First-principles data

crystal  case  theory  remark  result
AlN(10-10) with 1 ML NH2 atop surface Al and 1 ML H atop surface N (one per site)  band of the rock of CH3 bonded to N (mixed with the rock of CH3 bonded to C; skeletal bend at N bonded to two C and Hf; the 3rd highest in wavenumber of 3 such; one mode per cell) at the reacting site after the step N-H* + Hf(NEtMe)4 → N-Hf(NEtMe)3* + HNEtMe, simulation cell of 0.9 nm²  r2SCAN+rVV10  not checked against measurements; noisy force constants; the product may have lower forms  IR intensity per cell with the field normal to the surface 4.6 km/mol
SiO2(101) (α-cristobalite, 4.9 single silanols/nm²)  band of the C-C stretch of CH bonded to two C and Hf (the higher in wavenumber of 2 such; 2 modes per cell) at the reacting site after the step O-Hf(C5H5)(NMe2)2* → O-HfH(C5H5)(NMe2)* + MeN=CH2 (earlier: HfCp(NMe2)3 binds at O-H and loses NMe2 as HNMe2), simulation cell of 1.6 nm²  r2SCAN+rVV10  not checked against measurements; the product may have lower forms  IR intensity per cell with the field normal to the surface 0.2 km/mol
Si0.5Ge0.5(100)-(2×1) with the single dangling bond of every dimer atom passivated by H  band of the Si-H stretch of SiH bonded to two Ge and Si (mixed with the Si-H stretch of SiH bonded to three Ge; 2 modes per cell) at the reacting site before the step Si-H* + Hf(NMe2)4 → Si-Hf(NMe2)3* + HNMe2, simulation cell of 1.2 nm²  rev-vdW-DF2  not checked against measurements; one random arrangement of the alloy  IR intensity per cell with the field normal to the surface 46 km/mol
Ge(100)-(2×1):H with one H bonded to each Ge of every dimer  band of the antisymmetric deformation of CH3 bonded to N (4 modes per cell) at the reacting site after the step Ge-H* + SiMe3(NMe2) → Ge-NMe2* + SiHMe3, simulation cell of 1.3 nm²  r2SCAN+rVV10  not checked against measurements; this method's intensities are noisy on Si and Ge, and weak ones by twofold or more; the product may have lower forms  IR intensity per cell with the field normal to the surface 5.9 km/mol
otherwise H-covered Si(110)  band of the antisymmetric deformation of SiH3 bonded to Si (2 modes per cell) at the reacting site after the step SiH3Cl(g) → SiH3* + Cl* (at two bonded surface atoms (bare Si and bare Si)), 1.3 nm² cell  rev-vdW-DF2  not checked against measurements; the product may have lower forms  IR intensity per cell with the field normal to the surface 2.2 km/mol
NH2/NH-terminated β-Si3N4(0001) (6.0 NH2 nm⁻², 6.0 NH nm⁻²)  band of the Si-C stretch of CH3 bonded to Si (mixed with the skeletal bend at Si bonded to C and three N; rock of CH3 bonded to Si; the lower in wavenumber of 2 such; one mode per cell) at the reacting site after the step N-H* + SiMe2(NMe2)2 → N-SiMe(NMe2)2* + CH4, simulation cell of 1.5 nm²  PBEsol  not checked against measurements; the product may have lower forms; rough, from few k-points  integrated IR absorption intensity per cell, summed over both in-plane polarisations 63 km/mol
hydroxylated m-HfO2(-111) with 2.3 terminal and 2.3 bridging OH groups per nm²  band of the symmetric C-H stretch of CH3 bonded to Si (3 modes per cell) at the reacting site after the step O-H* + SiMe3(NMe2) → O-SiMe3* + HNMe2, simulation cell of 1.3 nm²  PBEsol  not checked against measurements; the product may have lower forms; rough, from few k-points  integrated IR absorption intensity per cell, summed over both in-plane polarisations 3.0 km/mol
GaN(0001) with NH2 and NH3 coadsorbed in a 3:1 ratio and occupying all top-layer Ga sites  band of the rock of NH3 bonded to Ga (mixed with the wag of NH2 bonded to Ga; the higher in wavenumber of 2 such; 3 modes per cell), simulation cell of 1.0 nm²  rev-vdW-DF2  not checked against measurements; the slab has an unscreened polarization field  IR intensity per cell with the field normal to the surface 3.0 km/mol